compound  symmetry  case  measured  method  result
yttrium ruthenium phosphide YRu₂P₂  No. 139  ε_[001] = +2%, uniaxial  -  r²SCAN  lattice parameter a 4.017 Å; cell length c 9.762 Å; calculated density 7.441 g/cm³; mean NN distance 2.490 Å; shortest bond length from Ru to its first coordination sphere 2.336 Å; maximum distance from Ru to its first-shell neighbors 2.336 Å
rhombohedral BiAlO3  R3c  -  a = 5.375, c = 13.393 Å (trigonal), density = 8.201 g/cm³ (perovskite, from unit-cell volume)  GGA-PBEsol  lattice parameter a 5.358 Å; cell length c 13.22 Å; calculated density 8.606 g/cm³; mean NN distance 1.977 Å
PbMg5SeTe5  P3m1  -  -  GGA-PBE  lattice parameter a 4.571 Å; cell length c 23.23 Å; calculated density 4.131 g/cm³; mean NN distance 2.786 Å
Co₃Cu intermetallic  No. 164  -  -  GGA-PBEsol  lattice parameter a 2.463 Å; cell length c 16.11 Å; calculated density 9.430 g/cm³; mean NN distance 2.423 Å; shortest bond length from Co to its first coordination sphere 2.403 Å; maximum distance from Co to its first-shell neighbors 2.526 Å
titanium tungsten carbide Ti₅W₃C₄  No. 160  +1% (0001) biaxial strain  -  GGA-PBEsol  lattice parameter a 3.044 Å; cell length c 57.07 Å; calculated density 9.125 g/cm³; mean NN distance 2.100 Å; shortest bond length from Ti to its first coordination sphere 2.075 Å; maximum distance from Ti to its first-shell neighbors 2.112 Å
Cs₃La₃Si₂I₄  No. 9  -  -  GGA-PBE  lattice parameter a 10.25 Å; lattice parameter b 14.52 Å; cell length c 15.59 Å; calculated density 4.140 g/cm³; mean NN distance 3.250 Å; β (conventional cell) 107.4 deg
cobalt vanadium selenide CoV₂Se₄  No. 12  -  -  r²SCAN  lattice parameter a 12.73 Å; lattice parameter b 3.387 Å; cell length c 6.103 Å; calculated density 6.729 g/cm³; mean NN distance 2.415 Å; β (conventional cell) 116.6 deg
Mo₃ReS₆Se₂  No. 156  +1.5% (0001) biaxial strain  -  PBE+D3(BJ)  lattice parameter a 3.208 Å; cell length c 24.25 Å; calculated density 6.333 g/cm³; mean NN distance 2.426 Å; shortest bond length from S to its first coordination sphere 2.369 Å; maximum distance from S to its first-shell neighbors 2.414 Å
delta-tungsten mononitride  -  +0.8% (0001) biaxial strain  unstrained WN (hexagonal, P-6m2): density = 15940 kg/m³; unstrained WN (simple hexagonal, P-6m2): a = 2.893, c = 2.826 Å (298 K)  GGA-PBEsol  lattice parameter a 2.866 Å; cell length c 2.867 Å; calculated density 16.11 g/cm³; mean NN distance 2.189 Å; shortest bond length from W to its first coordination sphere 2.189 Å; maximum distance from W to its first-shell neighbors 2.189 Å
magnesium cadmium oxide Mg₂CdO₃  No. 71  -1.5% (001) biaxial strain  -  GGA-PBEsol  lattice parameter a 3.039 Å; lattice parameter b 4.381 Å; cell length c 9.475 Å; calculated density 5.503 g/cm³; mean NN distance 2.100 Å; shortest bond length from Cd to its first coordination sphere 2.190 Å
Cs₂Pt₃S₂Se₂  No. 42  -2% (001) biaxial strain  -  GGA-PBEsol  lattice parameter a 6.379 Å; lattice parameter b 10.88 Å; cell length c 14.05 Å; calculated density 7.314 g/cm³; mean NN distance 2.654 Å; shortest bond length from Pt to its first coordination sphere 2.326 Å
nickel platinum fluoride NiPtF₆  No. 148  +1.5% (0001) biaxial strain  unstrained NiPtF6 (LiSbF6 type, R-3): a = 4.94, c = 13.69 Å (powder), density = 6.35 g/cm³ (powder)  DFT-LDA  lattice parameter a 4.839 Å; cell length c 13.26 Å; calculated density 6.813 g/cm³; mean NN distance 1.929 Å; shortest bond length from Ni to its first coordination sphere 1.927 Å; maximum distance from Ni to its first-shell neighbors 1.927 Å
TiSi₂O₆  No. 5  +1.5% (001) biaxial strain  -  GGA-PBE  lattice parameter a 9.615 Å; lattice parameter b 5.128 Å; cell length c 5.732 Å; calculated density 2.351 g/cm³; mean NN distance 1.653 Å; shortest bond length from Ti to its first coordination sphere 1.815 Å
MgSnO₃ (magnesium metastannate)  No. 160  -2% (0001) biaxial strain  -  rev-vdW-DF2  lattice parameter a 3.202 Å; cell length c 23.14 Å; calculated density 4.631 g/cm³; mean NN distance 2.006 Å; shortest bond length from O to its first coordination sphere 1.849 Å; maximum distance from O to its first-shell neighbors 2.115 Å
TiTaAl₄ intermetallic  No. 38  +1% (010) biaxial strain  -  GGA-PBE  lattice parameter a 4.042 Å; lattice parameter b 3.902 Å; cell length c 12.37 Å; calculated density 5.732 g/cm³; mean NN distance 2.736 Å; shortest bond length from Ta to its first coordination sphere 2.748 Å
TiVSi2  Immm  +3% uniaxial strain along [001]  -  GGA-PBEsol  lattice parameter a 3.369 Å; lattice parameter b 4.168 Å; cell length c 7.660 Å; calculated density 4.786 g/cm³; mean NN distance 2.542 Å; shortest bond length from Ti to its first coordination sphere 2.566 Å
hafnium zirconium titanium nitride HfZr₂Ti₃N₆  No. 8  -3% (001) biaxial strain  -  r²SCAN  lattice parameter a 15.67 Å; lattice parameter b 3.032 Å; cell length c 5.524 Å; calculated density 7.901 g/cm³; mean NN distance 2.126 Å; shortest bond length from N to its first coordination sphere 2.071 Å
BiSbSTe₂  No. 6  +2.25% (001) biaxial strain  -  GGA-PBEsol  lattice parameter a 7.421 Å; lattice parameter b 4.290 Å; cell length c 10.08 Å; calculated density 6.619 g/cm³; mean NN distance 2.827 Å; shortest bond length from Sb to its first coordination sphere 2.565 Å
RuCo intermetallic  No. 65  -  -  GGA-PBEsol  lattice parameter a 2.697 Å; lattice parameter b 4.331 Å; cell length c 4.230 Å; calculated density 10.76 g/cm³; mean NN distance 2.508 Å; minimum Ru–neighbor distance d_min 2.508 Å
LaSb₂FeO₆  No. 146  at 7.5 gigapascals  -  GGA-PBEsol  lattice parameter a 5.837 Å; cell length c 13.24 Å; calculated density 6.809 g/cm³; mean NN distance 2.059 Å
K4Na4SiGe3As8  C2  -1.2% biaxial strain in the (001) plane  -  GGA-PBE  lattice parameter a 9.316 Å; lattice parameter b 12.77 Å; cell length c 9.616 Å; calculated density 3.176 g/cm³; mean NN distance 2.755 Å; shortest bond length from As to its first coordination sphere 2.402 Å
matlockite-type BaFCl  No. 129  -  a = 4.39, c = 7.23 Å (E0_1 type), density = 4.51 g/cm³ (tetragonal, 291 K)  GGA-PBE  lattice parameter a 4.440 Å; cell length c 7.339 Å; calculated density 4.403 g/cm³; mean NN distance 2.868 Å; shortest bond length from Ba to its first coordination sphere 2.679 Å; maximum distance from Ba to its first-shell neighbors 2.679 Å
AgCu3InBi  P-6m2  -  -  r²SCAN  lattice parameter a 4.624 Å; cell length c 5.867 Å; calculated density 9.512 g/cm³; mean NN distance 2.611 Å
sodium iron fluoride Na₅FeF₈  No. 166  -  -  PBE+U  lattice parameter a 6.572 Å; cell length c 16.70 Å
Sb₂Se₂Te  No. 166  +2% (0001) biaxial strain  unstrained Sb2Se2Te (tetradymite type, R-3m): a = 4.105 Å  PBE+D3(BJ)  lattice parameter a 4.191 Å; cell length c 27.95 Å; calculated density 6.199 g/cm³; mean NN distance 2.899 Å; shortest bond length from Se to its first coordination sphere 2.836 Å; maximum distance from Se to its first-shell neighbors 2.836 Å
ordered Hf₀.₄Zr₀.₆N  No. 12  +2.4% (010) biaxial strain  -  GGA-PBEsol  lattice parameter a 10.87 Å; lattice parameter b 3.148 Å; cell length c 8.040 Å; calculated density 9.714 g/cm³; mean NN distance 2.256 Å; shortest bond length from Hf to its first coordination sphere 2.237 Å
Nb₂C (diniobium carbide)  No. 164  +1.6% (0001) biaxial strain  unstrained Nb2C (Mo2C type, P-3m1): density = 7.85 g/cm³ (x-ray); unstrained Nb2C (Mo2C type, pseudohexagonal, P-3m1): a = 3.128, c = 4.974 Å  GGA-PBEsol  lattice parameter a 3.158 Å; cell length c 4.898 Å; calculated density 7.768 g/cm³; mean NN distance 2.194 Å; shortest bond length from Nb to its first coordination sphere 2.194 Å; maximum distance from Nb to its first-shell neighbors 2.194 Å
molybdenum chromium silicide MoCrSi₂  No. 4  +1.6% (100) biaxial strain  -  r²SCAN  lattice parameter a 4.669 Å; lattice parameter b 4.810 Å; cell length c 4.797 Å; calculated density 6.294 g/cm³; mean NN distance 2.378 Å; shortest bond length from Cr to its first coordination sphere 2.333 Å
strontium calcium hafnium oxide Sr₂CaHf₂O₇  No. 107  at 1.5 gigapascals  -  GGA-PBE  lattice parameter a 4.107 Å; cell length c 20.60 Å; calculated density 6.538 g/cm³; mean NN distance 2.165 Å; shortest bond length from Sr to its first coordination sphere 2.322 Å; maximum distance from Sr to its first-shell neighbors 2.914 Å
Li3TlTe3  Pm-3m  +0.5% biaxial strain in the (111) plane  -  GGA-PBE  lattice parameter a 6.032 Å; calculated density 4.601 g/cm³; mean NN distance 3.016 Å; shortest bond length from Tl to its first coordination sphere 3.016 Å; maximum distance from Tl to its first-shell neighbors 3.016 Å; out-of-plane strain ε_⊥ for the (111) orientation -0.672 %
molybdenum rhenium sulfide MoReS₄  No. 12  ε_[001] = +2%, uniaxial  -  r2SCAN+D3(BJ)  lattice parameter a 25.06 Å; lattice parameter b 3.130 Å; cell length c 5.619 Å; calculated density 6.340 g/cm³; mean NN distance 2.385 Å; shortest bond length from S to its first coordination sphere 2.371 Å
InGa₃N₃As  No. 156  ε_[0001] = +2.4%, uniaxial  -  GGA-PBEsol  lattice parameter a 3.417 Å; cell length c 11.90 Å; calculated density 6.086 g/cm³; mean NN distance 2.044 Å; shortest bond length from As to its first coordination sphere 2.354 Å; maximum distance from As to its first-shell neighbors 2.560 Å